1. SnSb2Te4 (R-3m): optB88-vdW ΔHf -0.2 eV atom⁻¹; vs expt.: formation enthalpy -143.6 kJ/mol (298 K, EMF measurements)
2. C2HfTa (No. 123), substitutional phosphorus on the carbon site (next to 2 Hf and 4 Ta), substituted fraction x = 1/16: PET-OMat-S (machine-learned potential) substitution energy 1.3 eV
3. BaCl8La2(100) surface (No. 12), thickness t = 8.4 Å: PBE+D3(BJ) (remark: doubtful: it includes the strain energy of another functional's geometry) surface energy σ 0.4 J/m²
4. CdMg2Te4Zn (No. 6): DFT-PBEsol orientationally averaged effective hole mass (harmonic average) 0.359 m₀, modulus of rigidity (Hill average) 13.70 GPa, VRH-averaged elastic modulus E 36.88 GPa, frequency of the highest optical mode at Γ in the computed cell 254.0 cm-1, ΔE_mix vs. Pm CdZn3Te4 and Pm CdMg3Te4 9.706 meV per atom, VRH Poisson's ratio 0.346
5. calcite-type BO3Sc, substitutional germanium on the boron site, substituted fraction x = 1/8: vdW-DF-C09 M_tot per cell 1 μB, highest spin magnetic moment among all atomic sites 0.397 μB
6. Ga2S2Te (No. 109): r2SCAN+rVV10 average volume per atom 25 Å3/atom
7. PdRu3(111) surface (No. 221), thickness t = 17.5 Å: DFT-PBEsol work function 5.2 eV
8. Se8SnTi2Zr, 2D form: DFT-PBE ΔHf -0.9 eV atom⁻¹
9. CuLaOS (No. 187): PW91 calculated direct band gap 0.227 eV; vs expt.: CuLaOS (ZrCuSiAs type, P4/nmm): band gap 3.1 eV
10. antifluorite Rb2S (Fm-3m), (111) surface, 9.0 Å film: DFT-r2SCAN conduction band minimum below the vacuum level 0.8 eV
11. Zr2SnGeO8 (I-42m): DFT-r2SCAN average volume per atom 11 Å3/atom
12. MoO10V2W (No. 81), 2D form, 1 ML: PBE+D3(BJ) magnetic moment 0.1 μB/atom
13. GeN8Si3Zr2 (No. 12): MACE-MPA-0 (machine-learned potential) (remark: doubtful: the cell and its end members may not have kept one structure) ΔE_mix vs. R-3m Ge3Si3N8 and R-3m Zr3Si3N8 99.83 meV per atom
14. Al5BN6 (No. 146), substitutional indium on the aluminum site (site 3 of 3), substituted fraction x = 1/20: DFT-PBEsol a-axis length 5.274 Å, unit-cell parameter c 14.59 Å, average distance from the dopant site to its 4 nearest neighbors 2.117 Å, volumetric strain based on volume per atom 1.620 %
15. S2Se2TaW (No. 156), substitutional bromine on the selenium site (next to 3 W), substituted fraction x = 1/8: rVV10 (remark: doubtful: the cell isn't fully relaxed) density of states N(E) averaged over approximately EF ± 0.4 eV 0.454 states/eV per atom
16. rock-salt BrRb(110) surface (No. 225), thickness t = 12.4 Å: DFT (LDA) (remark: doubtful: it includes the strain energy of another functional's geometry) surface energy σ 0.3 J/m²